Computed values

Task: estimate the r2SCAN result for an O atom (bonded to 4 Zn; 2.41 Å from the defect) at an O vacancy (charge 0; the missing O was bonded to 1 Ga and 3 Zn; nearest metals Ga at 1.5 Å, Zn at 1.6 Å, Zn at 2.7 Å, Zn at 2.8 Å and Zn at 3.1 Å) in amorphous Ga-Zn oxide (Ga:Zn = 1:5) (remark: such values missed their lab check; a learned potential made the glass).
Answer: C_Q(¹⁷O) -3.19 MHz and asymmetry ηQ of the quadrupole coupling tensor 0.75

Task: estimate the HSE06 on r2SCAN geometries result for an O atom (bonded to 3 Ga; 3.38 Å from the defect) at an O vacancy with one H 3.0 Å away (charge -1; as H on metal; the missing O was bonded to 3 Ga; the metals nearest to the vacant site are Ga at 1.5 Å, Ga at 1.8 Å, Ga at 2.3 Å, Ga at 3.2 Å and Ga at 3.5 Å) in glassy Ga₂O₃ (remark: such values missed their lab check; a learned potential made the glass; metals trap two of the electrons).
Answer: C_Q(¹⁷O) 5.86 MHz